According to r²SCAN, a (211)-oriented surface of cubic LiLa4Ni (F-43m) (treated as non-magnetic) (remark: perhaps lowered by a distortion) has a surface energy of 0.82 J/m².
According to r²SCAN, orthorhombic Ta4B4Sb (Immm) has a volume of 13.8 Å³ per atom.
At the a learned potential, on a structure that the potential relaxed and DFT didn't level, orthorhombic Hf2Nb3AlSi2As (Pnma) shows a volume by a learned potential, on a structure that it relaxed and DFT didn't of 16.76 Å³ per atom, a formation energy by a learned potential, on a structure that it relaxed and DFT didn't of -0.751 eV per atom and an energy above rivals by a learned potential, on a structure that it relaxed and DFT didn't of 56 meV per atom.
At the HSE level, monoclinic Na5Au3Hf4O12 (C2/m) shows a calculated band gap of 3.35 eV.